First-principles data

One N2 molecule in a-SiBCN (8 at.% H, Si28B24N54C8H10 supercell) (diffusion bottleneck in a single cell, its center 1.69 Å from the closest atom of the guest-free glass, closest contact d(N–H) = 1.77 Å) was studied in r²SCAN on r²SCAN+rVV10 geometries (remark: not checked against measurements; the glass is a bond-switching model; for the intact gas, which may also react with the glass; what the saddle joins is unconfirmed; the top is approximate, as no saddle converged), where its E_TS − E_gas for permeation (TS: highest point of the easiest path through the glass, gas: free-gas reference state) equals 0.94 eV and its E_a for diffusion (highest transition state on the easiest route through the glass vs. the most stable site) equals 1.00 eV. Within PBE0-D3(BJ) on r²SCAN+rVV10 geometries, one He atom in Si4O5N2 with an amorphous structure (at the bottleneck of one simulation cell, within a ring of 7 Si, 3 N and 4 O, centered 2.21 Å from the nearest atom of the unperturbed glass, shortest contact He···O 2.33 Å) (remark: not checked against measurements; a learned potential made the glass) is found to have an E_TS − E_gas for permeation (TS: highest point of the easiest path through the glass, gas: free-gas reference state) of 0.20 eV and an E_a for diffusion (highest transition state on the easiest route through the glass vs. the most stable site) of 0.24 eV. One Ne atom in bond-switch-generated a-SiO2 of normal density (in the ring of 7 Si and 7 O forming one cell's limiting constriction, whose centre lies 2.39 Å from the nearest atom of the undistorted network, shortest contact 2.49 Å for Ne···O) was studied in PBE0-D3(BJ) on r²SCAN+rVV10 geometries (remark: the same calculation in r2SCAN+rVV10 missed its lab check on average over such films; the glass is a bond-switching model; the top is approximate, as no saddle converged), where its E_TS − E_gas for permeation (TS: highest point of the easiest path through the glass, gas: free-gas reference state) equals 0.26 eV and its E_a for diffusion (highest transition state on the easiest route through the glass vs. the most stable site) equals 0.32 eV. Within r²SCAN on r²SCAN+rVV10 geometries, one He atom in amorphous ZrSiO4 (remark: the same calculation in r2SCAN+rVV10 missed its lab check on average over such films; a learned potential made the glass) is found to have a 5-cell median of the bottleneck energy on the easiest permeation path through the glass, relative to the permeant in vacuum of 0.74 eV and a median percolation barrier for diffusion through 5 glass cells, each measured from its deepest site of 0.70 eV. One H2 molecule in organosilica glass (SiCOH) with equimolar CH3 and Si (model composition Si22C22O33H66) (single-cell bottleneck, center-to-nearest-atom distance 2.13 Å in the pristine glass, closest gas–glass approach 2.26 Å between H and H) was studied in r²SCAN on r²SCAN+rVV10 geometries (remark: not checked against measurements; the glass is a bond-switching model), where its E_TS − E_gas for permeation (TS: highest point of the easiest path through the glass, gas: free-gas reference state) equals 0.21 eV and its E_a for diffusion (highest transition state on the easiest route through the glass vs. the most stable site) equals 0.24 eV. One CH4 molecule in organosilicate glass (SiCOH) in porous form (methyl:Si = 2:3, cell formula Si27C18O45H54) (single-cell bottleneck, center-to-nearest-atom distance 2.71 Å in the pristine glass, closest gas–glass approach 2.41 Å between H and H) was studied in PBE0-D3(BJ) on r²SCAN+rVV10 geometries (remark: not checked against measurements; the glass is a bond-switching model; the gas only turns or shifts at the saddle; one of the path's saddles is unconfirmed, so the barrier may be too low; a lower path may be missing), where its E_TS − E_gas for permeation (TS: highest point of the easiest path through the glass, gas: free-gas reference state) equals -0.14 eV and its E_a for diffusion (highest transition state on the easiest route through the glass vs. the most stable site) equals 0.12 eV. Within r²SCAN on r²SCAN+rVV10 geometries, one HCl molecule in a-SiCN:H with 39 at.% H (modeled as Si36N22C28H54) (remark: not checked against measurements; the glass is a bond-switching model; for the intact gas, which may also react with the glass; in some cells what the saddle joins is unconfirmed, or the top is approximate, as no saddle converged, or the gas reacts beyond the saddle, or one of the path's saddles is unconfirmed, so the barrier may be too low) is found to have a 5-cell median of the bottleneck energy on the easiest permeation path through the glass, relative to the permeant in vacuum of 0.91 eV and a median percolation barrier for diffusion through 5 glass cells, each measured from its deepest site of 1.06 eV. Within PBE0-D3(BJ) on r²SCAN+rVV10 geometries, one H2 molecule in hydrogenated amorphous silicon nitride (SiN:H) with 20% H (modelled as Si44N62H26) (remark: not checked against measurements; the glass is a bond-switching model) is found to have a 5-cell median of the bottleneck energy on the easiest permeation path through the glass, relative to the permeant in vacuum of 0.79 eV and a median percolation barrier for diffusion through 5 glass cells, each measured from its deepest site of 0.84 eV.